DFT results

Calculations on the gas-phase dissociation RuMeF3 → RuF3 + CH3 with ωB97M-V//ωB97X-D3(BJ) (remark: not checked against measurements; a ground state's spin is unsure) yield a bond dissociation energy at 0 K of 2.02 eV.
Calculations on Ge on In's site next to interstitial F in bixbyite In2O3 [Ia-3] (charge +1, spin 1/2, on the In site with 6 O at a mean 2.18 Å, about C1 symmetry, nucleus: In with 1 F at 2.14 Å and 6 O at 2.14 to 2.29 Å, 2.29 Å from the atom with the most spin) with DD-PBE0 on HSE06 geometries (remark: a lower, rearranged state exists; the isotropic part lacks core polarization) yield an isotropic ¹¹⁵In hyperfine coupling a of -32.4 MHz and an axial ¹¹⁵In hyperfine coupling b (A∥ = a + 2b) of -0.89 MHz.
With RPBE on rescaled r²SCAN geometries, we obtain for a free-standing 0.65 nm thick (112) film of TaP [I41md] (6 atomic layers, unlike faces with the top one Ta-terminated, 300 K, current along [1-10]) (remark: not checked against measurements; functionals differ widely on its moments) a ballistic conductance per width of 3.24 G₀/nm, a ballistic conductance per cross-sectional area of 0.382 ×10¹⁵ S/m², a ratio to the bulk's ballistic conductance per area of 7.17, a ratio to the bulk's conductivity (at the same constant relaxation time) of 2.88 and a share of the ballistic conductance in the majority spin channel of 49 %.
Calculations on the aqueous cleavage of the Si-Br bond of SiH2(SiH3)-Br (a cluster model of silicon after a halogen's etch) by water (3 further explicit waters, in pure water, associative path) with ωB97M-V/SMD//B3LYP-D4 (remark: this method missed its lab check; no saddle was found, so a constrained structure stands in for it) yield a Gibbs energy of the first transition state relative to the separated reactants (Si-O forms, 25 °C) of 24.5 kJ/mol.
With transition-state theory on r²SCAN+rVV10, we obtain for the reaction Hf(NMe2)4 → C8H23HfN4* + H* (by C-H scission; Hf(NMe2)4 = tetrakis(dimethylamido)hafnium) at a full inhibitor layer of benzotriazole (bound by benzotriazole → C6H5N3*; 1.9 per nm²) on clean ruthenium (0001) surface (10 Pa gas pressure, 1.57 nm² cell) (remark: not checked against measurements; with estimated vibrations) a log10 of the prefactor of the reaction from the adsorbed state in s⁻¹ (250 °C) of 13.1 and a log10 of the rate constant of the reaction from the adsorbed state in s⁻¹ (250 °C) of 5.2.
With PBEsol (partly with r²SCAN force constants) + T-matrix and Boltzmann transport, we obtain for Br on C's site in 3C-SiC [F-43m] (charge +3, no free-carrier scattering, 1e20 defects/cm³) (remark: the same calculation in r2SCAN missed its lab check on dopants that give free carriers; the defect's scattering is probably a little low; may not be converged in the phonon mesh; from a small supercell, whose images affect the defect strongly) a lattice thermal conductivity at 300 K (free paths limited by boundaries to 20 nm) of 28.0 W/(m K), a lattice thermal conductivity at 300 K (free paths limited by boundaries to 100 nm) of 57.0 W/(m K) and a lattice thermal conductivity at 300 K (free paths limited by boundaries to 1000 nm) of 89.1 W/(m K).
With rev-vdW-DF2//r²SCAN+rVV10, we obtain for the etch step CHF3(g) → CHF (on 1 O) + 2 F (each on 1 Ir) (CHF3 breaking its C-F bond) on clean IrO2(110) surface (periodic surface cell, 1.20 nm² in area) (remark: not checked against measurements; its electronic state is in doubt) a reaction energy (from the separated reactants to the product) of -2.20 eV.
Calculations on the gas-phase ion-pair process e⁻ + AsH2(CF3) → AsH2⁺ + CF3⁻ + e⁻ with ωB97M-V//ωB97X-D3(BJ) (remark: not checked against measurements) yield a thermochemical threshold energy at 0 K of 10.23 eV.
With RPBE//rev-vdW-DF2, we obtain for SiFI3(ads) → SiI3(ads) + F(ads) on Si-terminated NiSi2(111) (remark: the path may rise further; only an estimate, as no saddle converged) an energy of the transition state relative to the gas-phase reactant of 0.79 eV.
Calculations on the reaction Si-H* + ZrCl4 → Si-ZrCl3* + HCl (ligand exchange on a hydrogen-ended surface) on H:Si0.5Ge0.5(100)-2×1 (two H per dimer, one on each atom) (slab model with a 1.22 nm² lateral cell) with ωB97M-V//r²SCAN+rVV10 (remark: not checked against measurements; one random arrangement of the alloy) yield an activation barrier (from the adsorbed state) of 1.79 eV, a transition-state energy (relative to the separated reactants) of 1.17 eV, a reverse barrier (from the adsorbed products) of 0.23 eV and an overall barrier (largest rise from any state to a later one, desorption included) of 1.96 eV.
Calculations on the SiH2(OH)–OSiH3 + H2O reaction in aqueous solution (Si–O cleavage, cluster model of hydrogen silsesquioxane) (associative pathway in pure water, 3 extra explicit H2O) with r²SCAN-D4/SMD//B3LYP-D4 (remark: this method missed its lab check) yield a Gibbs energy barrier at 25 °C (largest rise from the reactants or any minimum reached first) of 70.2 kJ/mol and a log10 of the Eyring rate per bond in s⁻¹ (25 °C, in pure water) of 0.5.
With LAK ΔSCF on r²SCAN geometries, we obtain for a Ga atom (with a share of the trapped electrons; neighbours O at 1.84, 1.84 and 1.94 Å; nearest metal In at 2.70 Å; 3.44 Å from the defect) at interstitial H (charge -1; as a hydroxyl; nearest metals In at 2.6 Å, In at 2.8 Å, Ga at 2.9 Å, Ga at 3.0 Å and Ga at 3.4 Å) in amorphous In-Ga mixed oxide with a molar In-to-Ga ratio of 1:2 (remark: not checked against measurements; a learned potential made the glass; metals trap two of the electrons, and in HSE06 such forms are almost never as stable as charge +1; without the cell's charged background, about 0.2 eV higher per unit of positive charge) a core-level Ga 2p binding-energy shift (relative to its element's mean in the defect-free film) of -0.51 eV.